Q: What does r²SCAN give for tetragonal LuCo2B2 in I4/mmm?
A: The net moment is 0.00 μB per atom.

Q: What does r2SCAN+rVV10 give for trigonal Y6C5 in P-3m1?
A: The net moment is 0.00 μB per atom.

Q: What does r2SCAN+rVV10 give for tetragonal Ba5BeB2N6 in I4/mmm?
A: The net moment is 0.00 μB per atom.

Task: estimate the r²SCAN result for orthorhombic Ti2V3CrB2C4 in Amm2.
Answer: net moment 0.00 μB per atom